Computed values

At the GGA-PBEsol level, PdV2BaO8 (P-3, no. 147) ((11-20) plane strained biaxially by +2%) shows an average volume per atom of 14 A^3/atom. At the WC level, ZnBa2 (C2/m, no. 12) shows an average volume per atom of 36 A^3/atom.